DFT results

HSE06 predicts that N on O's site in amorphous InGaZnO4 of low density (5.53 g/cm³) (at an O site originally bonded to Zn at 1.82 Å, Ga at 1.90 Å, In at 2.21 Å, In at 2.49 Å) (remark: a learned potential made the glass; not checked against measurements, and a related check on crystals missed; one site in one model) has a (1−/1+) level relative to the valence band maximum of 0.92 eV.
r2SCAN with HSE06 band edges predicts that Al on C's site in 3C-SiC (F-43m) (remark: a charge may not be stable; this method missed its lab check) has a (1+/2+) level relative to the valence band maximum of 1.02 eV and a (1+/2+) level's depth below the conduction band minimum of 1.20 eV.
G0W0 from r2SCAN + r2SCAN relaxation energies gives Ir on Al's site in wurtzite AlN (P63mc) (remark: spin-orbit coupling matters here, and is left out; less sure for a partly filled d or f shell; a charge may not be stable; an unsure finite-size correction; the host's gap may be too narrow; not converged with the cell's size; not checked against measurements) a (4−/3−) level relative to the valence band maximum of 5.96 eV.
DD-RSH-CAM predicts that the point defect Ga_Ti in rhombohedral BaTiO₃ (remark: a charge may not be stable; this method missed its lab check) has a (1−/0) level relative to the valence band maximum of 1.39 eV and a (1−/0) level's depth below the conduction band minimum of 3.92 eV.
DD-r2SCAN gives a nearest-neighbor Hᵢ–N_O pair in HfO₂ (#29) (global-minimum configuration found for each charge state) (remark: its two charges lie on unlike sites or axes; not checked against measurements) a (2−/0) level relative to the valence band maximum of 5.05 eV, a pressure derivative of the (0/-2) level position above the valence-band maximum of 13 meV/GPa and a pressure coefficient of EC − ε(0/-2) of -1 meV/GPa.
rev-vdW-DF2 gives substitutional defect C_Cl in an unsupported BiOCl sheet one monolayer thick (remark: one charge is never the lowest in HSE06 (negative U); its spin or shape changed in this method; such values missed their lab check) a (2−/1−) level relative to the valence band maximum of 1.97 eV, a (2−/1−) level's depth below the conduction band minimum of 0.78 eV and a (-1/-2) transition level referenced to vacuum of -5.69 eV.
r2SCAN with HSE06 band edges gives the point defect Moᵢ in sinoite (Si₂ON₂) (remark: a lower state may be missing; less sure for a partly filled d or f shell; a charge may not be stable; the host's gap may be too narrow) a (2−/1−) level relative to the valence band maximum of 5.57 eV and a (2−/1−) level's depth below the conduction band minimum of 1.05 eV.
HSE06 gives a substitutional nitrogen impurity (N_O) in an amorphous oxide of In and Ga in the atomic ratio 1:2 (per-site values, averaged) (remark: a learned potential made the glass; not checked against measurements, and a related check on crystals missed) a (1−/1+) level relative to the valence band maximum of 1.86 eV.
HISS gives the point defect Nᵢ in β-Si₃N₄ (spin state with total moment 1 μB for defect charge 0 and 0 μB for defect charge -1, metastable form of the defect at charge 0) (remark: this method missed its lab check) a (1−/0) level relative to the valence band maximum of 2.43 eV and a (1−/0) level's depth below the conduction band minimum of 4.20 eV.
DD-RSH-CAM predicts that interstitial Ag in β-MoSi2 (P6222) (remark: an unsure finite-size correction; a charge may not be stable; a lower state may be missing; less sure for a partly filled d or f shell; this method missed its lab check) has a (1−/1+) level relative to the valence band maximum of 0.30 eV and a (1−/1+) level's depth below the conduction band minimum of 0.07 eV.
HISS predicts that a nearest-neighbor Au_Si–Al_Si pair in diamond cubic Si (#227) (total magnetic moment 1 μB for q = +1 and 2 μB for q = 0) (remark: the spin is unsure; this method missed its lab check) has a (0/1+) level relative to the valence band maximum of 0.19 eV and a (0/1+) level's depth below the conduction band minimum of 1.23 eV.
HSE06 gives a single Cl-for-S substitution in a freestanding 2H-MoS₂ monolayer strained in plane to εxx = εyy = −2% (remark: such values missed their lab check) a (0/1+) level relative to the valence band maximum of 1.43 eV, a (0/1+) level's depth below the conduction band minimum of 1.07 eV, a (+1/0) transition level referenced to vacuum of -4.85 eV, a (1−/0) level relative to the valence band maximum of 2.37 eV, a (1−/0) level's depth below the conduction band minimum of 0.13 eV and a (0/-1) transition level referenced to vacuum of -3.91 eV.
r2SCAN+rVV10 + spin-orbit coupling gives free-standing 2H-WSe₂ monolayer with Si at the Se site (remark: such values missed their lab check) a (1−/0) level relative to the valence band maximum of 0.61 eV, a (1−/0) level's depth below the conduction band minimum of 0.80 eV, a (0/-1) transition level referenced to vacuum of -4.48 eV, a (2−/1−) level relative to the valence band maximum of 1.99 eV, a (2−/1−) level's depth below the conduction band minimum of -0.58 eV and a (-1/-2) transition level referenced to vacuum of -3.10 eV.
HSE06 predicts that a single hydrogen atom adsorbed on a suspended MoSi₂N₄ monolayer (remark: a shallow level, mostly set by the cell's size; depends on the cell's size; one charge is never the lowest in HSE06 (negative U); such values missed their lab check) has a (0/1+) level relative to the valence band maximum of 1.86 eV, a (0/1+) level's depth below the conduction band minimum of 0.43 eV and a (+1/0) transition level referenced to vacuum of -3.94 eV.
HSE06 predicts that free-standing 2H-WS₂ monolayer with Al at the W site (remark: a charge is only barely stable; such values missed their lab check) has a (0/1+) level relative to the valence band maximum of 0.06 eV, a (0/1+) level's depth below the conduction band minimum of 2.30 eV and a (+1/0) transition level referenced to vacuum of -6.05 eV.
r2SCAN+rVV10 with HSE06 band edges predicts that the point defect Ni_Al in zinc-blende AlSb (remark: spin-orbit coupling matters here, and is left out; less sure for a partly filled d or f shell; this method missed its lab check) has a (1−/0) level relative to the valence band maximum of 0.59 eV, a (1−/0) level's depth below the conduction band minimum of 1.17 eV, a (2−/1−) level relative to the valence band maximum of 1.36 eV and a (2−/1−) level's depth below the conduction band minimum of 0.39 eV.
HSE06 predicts that the point defect Vac_O in HfZrO₄ (#7) (atomically ordered alloy, global-minimum geometry for each charge state q) (remark: its two charges lie on unlike sites or axes; not checked against measurements) has a (1+/2+) level relative to the valence band maximum of 3.73 eV, a pressure derivative of the (+2/+1) level position above the valence-band maximum of -13 meV/GPa and a pressure coefficient of EC − ε(+2/+1) of 24 meV/GPa.
HSE06 gives a nearest-neighbor Vac_C–Ge_C pair in cubic diamond (C) (total magnetic moment 1 μB for q = -1 and 0 μB for q = -2) a (2−/1−) level relative to the valence band maximum of 2.76 eV and a (2−/1−) level's depth below the conduction band minimum of 2.53 eV.
HSE06 predicts that Fe on Al's site in α-Al2O3 (R-3c) (net spin 3 μB at charge +2 and 2 μB at charge +1) has a (1+/2+) level relative to the valence band maximum of 0.57 eV and a (1+/2+) level's depth below the conduction band minimum of 7.54 eV.
dielectric-dependent range-separated hybrid r2SCAN gives free-standing 2H-MoSe₂ monolayer with Os at the Mo site (remark: such values missed their lab check) a (1+/2+) level relative to the valence band maximum of 0.33 eV, a (1+/2+) level's depth below the conduction band minimum of 2.11 eV, a (+2/+1) transition level referenced to vacuum of -5.66 eV, a (0/1+) level relative to the valence band maximum of 1.11 eV, a (0/1+) level's depth below the conduction band minimum of 1.33 eV and a (+1/0) transition level referenced to vacuum of -4.88 eV.
r2SCAN gives the point defect O_As in B3 AlAs (global-minimum configuration found for each charge state) (remark: not checked against measurements) a (0/1+) level relative to the valence band maximum of 1.14 eV, a pressure derivative of the (+1/0) level position above the valence-band maximum of -14 meV/GPa and a pressure coefficient of EC − ε(+1/0) of -6 meV/GPa.
r2SCAN predicts that the point defect Hᵢ in alpha-quartz SiO₂ (#154) (global-minimum configuration found for each charge state) (remark: not checked against measurements) has a (1−/1+) level relative to the valence band maximum of 4.20 eV, a pressure derivative of the (+1/-1) level position above the valence-band maximum of 54 meV/GPa and a pressure coefficient of EC − ε(+1/-1) of 39 meV/GPa.
HSE06 gives the point defect As_N in h-BN (remark: the host's gap may be too narrow) a (0/1+) level relative to the valence band maximum of 0.60 eV, a (0/1+) level's depth below the conduction band minimum of 4.91 eV, a (1−/0) level relative to the valence band maximum of 4.98 eV and a (1−/0) level's depth below the conduction band minimum of 0.53 eV.
r2SCAN+rVV10 with HSE06 band edges gives Ga on Hf's site in 1T-HfS2 (P-3m1) (remark: this method missed its lab check) a (1−/1+) level relative to the valence band maximum of 0.17 eV and a (1−/1+) level's depth below the conduction band minimum of 1.69 eV.
r2SCAN+rVV10 gives Se-site substitutional NH in a single layer of InSe in vacuum (remark: the carrier is lower when delocalised; such values missed their lab check) a (0/1+) level relative to the valence band maximum of -0.98 eV, a (0/1+) level's depth below the conduction band minimum of 3.05 eV and a (+1/0) transition level referenced to vacuum of -7.25 eV.
DD-r2SCAN predicts that the point defect Vac_O in zircon-type HfSiO₄ (total magnetic moment 0 μB for q = +2 and 1 μB for q = +1) (remark: one charge is never the lowest (negative U)) has a (1+/2+) level relative to the valence band maximum of 4.32 eV and a (1+/2+) level's depth below the conduction band minimum of 4.26 eV.
HSE06 predicts that interstitial Mg in ZrO2 (Pca21) (remark: the carriers may be the host's own; a lower state may be missing; the host's gap may be too narrow; this method missed its lab check) has a (0/2+) level relative to the valence band maximum of 4.72 eV and a (0/2+) level's depth below the conduction band minimum of 0.81 eV.
HSE06 predicts that Rh on Ga's site in wurtzite GaN (P63mc) (net spin 1 μB at charge +1 and 2 μB at charge 0) has a (0/1+) level relative to the valence band maximum of 1.43 eV and a (0/1+) level's depth below the conduction band minimum of 1.78 eV.
HSE06 predicts that the point defect Wᵢ in corundum-type Ga₂O₃ (remark: a lower state may be missing; spin-orbit coupling matters here, and is left out; less sure for a partly filled d or f shell; an unsure finite-size correction; the host's gap may be too narrow; this method missed its lab check) has a (5+/6+) level relative to the valence band maximum of 2.11 eV and a (5+/6+) level's depth below the conduction band minimum of 2.53 eV.
G0W0 from r2SCAN + r2SCAN+rVV10 relaxation energies gives Ta on Ge's site in cristobalite-like GeSe2 (I-42d) (remark: spin-orbit coupling matters here, and is left out; less sure for a partly filled d or f shell; not converged with the cell's size; not checked against measurements) a (0/1+) level relative to the valence band maximum of 1.28 eV.
r2SCAN predicts that a nearest-neighbor Hᵢ–Vac_P pair in zinc-blende GaP (#216) (global-minimum configuration found for each charge state) (remark: not checked against measurements) has a (0/2+) level relative to the valence band maximum of 0.54 eV, a pressure derivative of the (+2/0) level position above the valence-band maximum of -69 meV/GPa and a pressure coefficient of EC − ε(+2/0) of 50 meV/GPa.